DFT results

[DFT-PBEsol] Y2Pt2Bi (space group P4/mbm), (100) slab, film thickness 3.9 Å: density of states within about 0.2 eV of the Fermi energy = 0.350 states/eV per atom
[mBEEF] Hf2Al2Si2C5 (space group R3m), Cd_Al center (3-fold site), site fraction 1/8: density of states within about 0.4 eV of the Fermi energy = 0.131 states/eV per atom
[WC] MoVS4, atomically thin sheet: WF = 6.04 eV
[DFT-PBEsol] VSn2 (space group P6222): unit-cell parameter a = 5.216 Å, lattice parameter c = 7.288 Å, ρ = 8.366 g cm⁻³, nearest-neighbor distance averaged over all atoms = 2.851 Å, separation of the closest pair of atoms = 2.851 Å
[OFR2] Ga2AlAsSb2 (space group Pm), neutral Vac_Ga center (site 4 of 4), relative to the pure elements, supercell of 24 atoms (remark: doubtful: it includes the strain energy of another functional's geometry): formation enthalpy = 2.52 eV
[DFT-r2SCAN] ordered Co6Hf0.5Ti0.5Si4 (space group P-6m2): ρ = 7.616 g cm⁻³, nearest-neighbor distance averaged over all atoms = 2.282 Å, unit-cell parameter a = 6.460 Å, lattice parameter c = 6.988 Å, average distance from Ti to its 12 nearest neighbors = 2.819 Å, average distance from Hf to its 12 nearest neighbors = 2.834 Å
[PBEsol+SOC] PtNi3 (space group R-3m): density of states within about 0.2 eV of the Fermi energy = 1.631 states/eV per atom, largest local spin magnetic moment μ_spin = 0.688 Bohr magnetons, maximum absolute site-resolved orbital moment m_orb = 0.063 Bohr magnetons
[DFT-HSE06] Ra2LaOsO6 (space group Fm-3m), (110) slab, film thickness 9.1 Å (remark: not the ground state): IP = 3.82 eV